Computed values

[r²SCAN+rVV10] α-cristobalite SiO2(101) with single silanols (one OH per surface Si) at 4.9 per nm², reaction O-AlMe(OiPr)* + H2O + H2O → O-Al(OH)(OiPr)* + CH4 + H2O (co-reactant's ligand exchange; following O-H* + AlMe2(OiPr) → O-AlMe(OiPr)* + CH4; the grafted Al is bonded to one O and one OH of the surface), 1.63 nm² cell: H-O distance at the transition state (a bond that the reaction forms) = 1.01 Å, H-C distance at the transition state (a bond that the reaction forms) = 1.51 Å, Al-O distance at the transition state (a bond that the reaction forms) = 1.77 Å, O-H distance at the transition state (a bond that the reaction breaks, shorter of two) = 1.17 Å, O-H distance at the transition state (a bond that the reaction breaks, longer of two) = 1.62 Å, Al-C distance at the transition state (a bond that the reaction breaks) = 2.05 Å